First-principles data

Compound; Space group; System; Functional; Remark; Result
interstitial oxygen in amorphous indium gallium zinc oxide (In:Ga:Zn = 1:4:1); -; at a site where it rests at charge 0 as a peroxide ion, with O bonded to Ga at 1.91 Å, Zn at 1.94 Å, and O bonded to Ga at 1.86 Å, In at 2.26 Å, Fermi level at the conduction band minimum, against ½O2; r²SCAN; "a learned potential made the glass; not checked against measurements, and a related check on crystals missed; one site in one model"; formation energy at charge -2 -1.27 eV
elementary step CH2NC(CH3)NC* + O* → CHNC(CH3)NC* + OH* on Ru(10-15); -; -; harmonic transition-state theory on RPBE//rev-vdW-DF2; -; "log10 of the forward rate constant in site⁻¹ s⁻¹ at 200 °C and unit coverages -4.6; log10 of the forward rate constant in site⁻¹ s⁻¹ at 300 °C and unit coverages -1.5; log10 of the forward rate constant in site⁻¹ s⁻¹ at 400 °C and unit coverages 0.7; log10 of the reverse reaction rate per site in s⁻¹ at unit coverages and 300 °C 1.5"
gaseous TaCl4(SMe); -; name: tetrachloro(methanethiolato)tantalum; binary-encounter-Bethe (BEB) theory on Hartree-Fock orbitals with an ωB97M-V threshold; "not checked against measurements; Hartree-Fock's electronic state may differ from DFT's"; "electron-impact total ionization cross section (TICS) at 70 eV 21.6 Å²; electron-impact total ionization cross section (TICS) at 100 eV 20.9 Å²; electron-impact total ionization cross section (TICS) at 200 eV 16.3 Å²; electron-impact total ionization cross section (TICS) at 500 eV 9.39 Å²; electron-impact total ionization cross section (TICS) at 1000 eV 5.65 Å²"
amorphous HfO2 with 6.7 OH per 100 Å² of surface; -; reaction EtI → I* + C2H5* (EtI = iodoethane), A = 1.19 nm² per cell; r²SCAN+rVV10; "not checked against measurements; one patch of a glass that a learned potential made"; reaction energy to the adsorbed products, relative to the separated reactants -1.41 eV
gaseous GeH2(CO); -; name: carbonyldihydridogermanium; ωB97M-V//ωB97X-D3(BJ); -; "C 2p weight in the excess-electron MO of the relaxed anion 41 %; O 2p weight in the excess-electron MO of the relaxed anion 22 %; Ge 4p weight in the excess-electron MO of the relaxed anion 21 %; C 2s weight in the excess-electron MO of the relaxed anion 4 %; added-electron orbital character not attributable to occupied free-atom shells (geometry-optimized anion) 10 %; r_rms of the extra electron's orbital in the relaxed anion 2.0 angstrom"
Ga2O3 in the amorphous state; -; "O atom (bonded to 3 Ga; to 4 Ga without the defect; 3.00 Å from the defect) at an O vacancy (charge 0; the missing O was bonded to 3 Ga; nearest metals Ga at 1.6 Å, Ga at 1.6 Å, Ga at 3.0 Å, Ga at 3.1 Å and Ga at 3.8 Å)"; r²SCAN; "not checked against measurements; a learned potential made the glass; with the core hole its sign may differ"; "initial-state chemical shift of the O 1s binding energy from its mean in the defect-free film -0.17 eV; O 1s BE shift (initial state only, same atom, defective minus pristine) -0.25 eV"
HfSiO4; I41/amd; Zn on Si's site; r²SCAN; this charge state isn't settled; QTAIM charge of the Zn atom with the defect in the 0 charge state 1.51 e
aqueous C2H6NO2⁺ ion; -; "singlet, protonated at amine N and carboxyl O; ligand, in any protonation state: glycinate"; ωB97M-V/SMD//B3LYP-D4 with 12 explicit outer waters; a structure keeps a stray imaginary mode; average total IAO charge on the outer-sphere water molecules 0.22 e
gaseous NiCl2; -; name: nickel dichloride; ωB97X-D3(BJ); -; "Ni–Cl distance (center to ligand) 2.065 angstrom; angle between two Ni–Cl bonds 180 deg"
uncovered (110) face of tungsten; -; "C atom (in C2H5Al; bonded to 3 H and C) of reacted AlEt3 (split into C2H5Al (on W) and 2 × C2H5 (on W)), adsorption density 0.88 nm⁻²"; RPBE ΔSCF on r²SCAN+rVV10 geometries; "its lab check passed, but had no case like this; other products may be lower; the hole is probably overscreened in this small cell; a charge-transfer final state, so the main line may lie higher"; C 1s BE (vs. EF, one-point calibration to experiment) 285.15 eV
Si0.5Ge0.5(100)-(2×1), with one H on each dimer atom; -; "surface Ge atom (bonded to H and 2 Ge, and to Cl of the adsorbate; level with the adsorbate-free surface's top heavy atom) beside reacted Cl2 (split into Cl (on Ge) and Cl (on Si)), coverage 0.82 per nm²"; PBEsol ΔSCF on r²SCAN+rVV10 geometries; "one random arrangement of the alloy; a 3p hole stands in for the 3d one; other products may be lower"; "Ge 3d5/2 XPS binding energy referred to the vacuum level of the surface before adsorption and calibrated to a single measured peak 34.44 eV; Ge 3d5/2 core-level shift with respect to the substrate line 0.75 eV"
amorphous MoO3 slab with a surface OH density of 4.1 per nm², modeling the native oxide on molybdenum; -; reaction HfCl4 → HfCl3* + Cl*, 1.46 nm² surface unit cell, gas-phase pressure of 10 Pa; transition-state theory on ωB97M-V//r²SCAN+rVV10; "r2SCAN+rVV10 missed its lab check on sticking probabilities; an upper limit; from a constrained structure, not a true saddle; one patch of a glass that a learned potential made; with estimated vibrations"; log10 of the surface reaction rate constant relative to the adsorbed state, k in s⁻¹, T = 250 °C 7.1